Calculated properties

Crystal; Space group; Case; Theory; Result
zinc-blende BeS; F-43m; -2% uniaxial strain along [001]; r2SCAN; lowest optical phonon at the zone centre (negative if imaginary) 561.6 cm⁻¹
BaCd2F6; Immm; -; PBEsol; volume 15.0 Å³/atom
P2SnZn; P-4m2; -; r2SCAN; volume 22.6 Å³/atom
S5Se2Sn7; R-3m; with the lattice vectors of Pb7S5Se2; r2SCAN; "mean distance to the nearest neighbour 3.005 Å; mean distance from the Sn site to its 6 nearest neighbours 3.016 Å"